First-principles data

Task: estimate the r²SCAN+rVV10 result for Rb₅AsO₁₂Cl₂ (R3m).
Answer: formation energy from the elements -1.19 eV/atom

Task: estimate the r2SCAN result for Zr₂N₂Se (P6₃/mmc).
Answer: formation energy from the elements -1.89 eV/atom

Q: What does r2SCAN give for manganese(II) selenide (P-43m)?
A: The formation energy from the elements is -0.90 eV/atom.
In the lab, MnSe (Fm-3m) shows a formation enthalpy of -37 kcal/mol (298 K).

Q: What does r2SCAN give for Ni4TeSe3 (Pmm2)?
A: The formation energy from the elements is -0.27 eV/atom.

Task: estimate the r2SCAN result for Co₃Lu₂Si (P6₃/mmc).
Answer: formation energy from the elements -0.43 eV/atom

Q: What does r2SCAN give for NaH₂Cl (P6₃/mmc)?
A: The formation energy from the elements is -0.98 eV/atom.

Q: What does PBEsol give for MoNaRb₂F₆ (Fm-3m)?
A: The formation energy from the elements is -2.62 eV/atom.

Q: What does PBE give for Ba₅Sb₃Cl (P6₃/mcm)?
A: The formation energy from the elements is -1.38 eV/atom.

Q: What does r2SCAN give for kesterite SnZnNa₂S₄?
A: The formation energy from the elements is -0.99 eV/atom.

Q: What does r2SCAN give for spinel zinc gallium oxide?
A: The formation energy from the elements is -2.01 eV/atom.

Task: estimate the r2SCAN result for SnPb₃Te₄ (P4/mmm).
Answer: formation energy from the elements -0.44 eV/atom

Task: estimate the r2SCAN result for ZnBi₂O₆ (P4₂/mnm).
Answer: formation energy from the elements -1.05 eV/atom

Q: What does r2SCAN give for silver orthoarsenate (P-43n)?
A: The formation energy from the elements is -0.74 eV/atom.
When Ag3AsO4 (P-43n) is measured, the formation enthalpy is -634.3 kJ/mol (298 K).

Q: What does HSEsol give for HfFr₂Cl₆ (P-3m1)?
A: The formation energy from the elements is -2.17 eV/atom.

Q: What does PBE give for WCuBa₂O₆ (I4/m)?
A: The formation energy from the elements is -2.23 eV/atom.

Task: estimate the r²SCAN+D4 result for ZrI3 (Pnnm).
Answer: formation energy from the elements -1.02 eV/atom
Measurements on ZrI3 (phase not stated) find a formation enthalpy of -397.48 kJ/mol (298 K).

Task: estimate the PBE result for Hf₆O₉N₂ (P1).
Answer: formation energy from the elements -3.03 eV/atom

Task: estimate the r2SCAN result for InZnFe₆H₂ (Fm-3m).
Answer: formation energy from the elements 0.05 eV/atom

Q: What does PBE give for Ru2B3 (P63/mmc)?
A: The formation energy from the elements is -0.33 eV/atom.

Task: estimate the r2SCAN result for Al₅Fe₇Y (Imm2).
Answer: formation energy from the elements -0.25 eV/atom

Task: estimate the r²SCAN+U result for Sr2NbVO6 (I4/m).
Answer: formation energy from the elements -3.18 eV/atom

Q: What does r2SCAN give for delafossite RhCuO₂ (R-3m)?
A: The formation energy from the elements is -0.80 eV/atom.

Q: What does PBEsol give for tetragonal RuTa?
A: The formation energy from the elements is -0.29 eV/atom.

Q: What does vdW-DF-cx give for TaSe2 (P63/mmc)?
A: The formation energy from the elements is -0.82 eV/atom.

Task: estimate the r2SCAN result for CuLa (Pm-3m).
Answer: formation energy from the elements -0.11 eV/atom

Task: estimate the r²SCAN+rVV10 result for Ga₃SrTe₄ (P-6m2).
Answer: formation energy from the elements -0.76 eV/atom

Task: estimate the r²SCAN+rVV10 result for LaBiOSe2 (P-3m1).
Answer: formation energy from the elements -1.92 eV/atom

Q: What does r²SCAN+U give for K2Mn2V9O17 (P1)?
A: The formation energy from the elements is -2.40 eV/atom.

Task: estimate the r²SCANh result for Ta₃Ca₂NaO₁₀ (I-4m2).
Answer: formation energy from the elements -3.14 eV/atom

Task: estimate the r²SCAN+rVV10 result for CrMnTe₂I (Pnma).
Answer: formation energy from the elements -0.55 eV/atom

Q: What does r2SCAN give for AlBP₂O₈ (C2)?
A: The formation energy from the elements is -2.64 eV/atom.

Task: estimate the r2SCAN result for Sr3CoO5 (P63).
Answer: formation energy from the elements -2.43 eV/atom